Computed values

At the r²SCAN level, Ag4TiSiS6 (P3) shows a bulk modulus B of 74 GPa.
At the r²SCAN level, tetragonal Ta3Mn3N (I41md) shows a bulk modulus B of 168 GPa.
At the r²SCAN level, orthorhombic Cs4GeSiAs4 (I222) shows a bulk modulus B of 18 GPa.
At the r²SCAN level, alpha′-NaV2O5 shows a bulk modulus B of 59 GPa.
At the r²SCAN+rVV10 level, trigonal RbTb2AsTe2 (P-3m1) shows a bulk modulus B of 44 GPa.
According to r²SCAN, tetragonal Th3Te (P4/nmm) has a bulk modulus B of 61 GPa.
At the r²SCAN level, ScNi3Cu2 (R3m) shows a bulk modulus B of 165 GPa.
At the r²SCAN level, tetragonal Yb4SiTe2 (I-42d) shows a bulk modulus B of 45 GPa.
According to r²SCAN+rVV10, rhombohedral MgCdTeSe (R3m) has a bulk modulus B of 45 GPa.
At the r²SCAN level, Mg4As2Te (I-4m2) shows a bulk modulus B of 46 GPa.
According to r²SCAN, monoclinic ScVC (C2/m) has a bulk modulus B of 105 GPa.
At the r²SCAN level, BaSi2S5 (I-42d) shows a bulk modulus B of 33 GPa.
At the r²SCAN+rVV10 level, tetragonal CsKAl6O4N4 (I-42d) shows a bulk modulus B of 127 GPa.
At the r²SCAN level, trigonal Fe2Si (P-3m1) shows a bulk modulus B of 242 GPa.
At the r²SCAN level, tetragonal HfPt6Ag (P4/mmm) shows a bulk modulus B of 230 GPa.
According to r²SCAN, Nb7Pd4Pt12Au4 (C2/m) has a bulk modulus B of 236 GPa.
At the r²SCAN level, Zn3Mo2O9 (P21/m) shows a bulk modulus B of 51 GPa.
At the r²SCAN level, Mo5O2S8 (Cmcm) shows a bulk modulus B of 43 GPa.
At the r²SCAN level, orthorhombic Li2HgSiO4 (Pmn21) shows a bulk modulus B of 89 GPa.
According to r²SCAN, orthorhombic TaPd2Cu (Pmmn) has a bulk modulus B of 216 GPa.
At the r²SCAN level, tetragonal TiMo2Au (P4/nmm) shows a bulk modulus B of 209 GPa.
According to r²SCAN, monoclinic Cs2LuYSi2S8 (C2) has a bulk modulus B of 24 GPa.
At the r²SCAN+U level, monoclinic Ti8Nb3SbO26 (P2/m) shows a bulk modulus B of 178 GPa.
At the r²SCAN level, hexagonal FeV3N4 (P-6m2) shows a bulk modulus B of 293 GPa.